With r2SCAN+rVV10, we obtain for C₁₁H₁₀O₅ (space group P2₁, monoclinic) a mean atomic volume of 8.8 Å^3/atom. Calculations on K₃TlIn₂Br₆ (space group C2/m, monoclinic) with r2SCAN+rVV10 yield a mean atomic volume of 35.4 Å^3/atom. Calculations on La₂SnTe₅ (space group Pbam, orthorhombic) with r2SCAN+rVV10 yield a mean atomic volume of 31.5 Å^3/atom. Calculations on Sc₆CuIn₃ (space group P2₁/m, monoclinic) with r²SCAN yield a mean atomic volume of 21.8 Å^3/atom.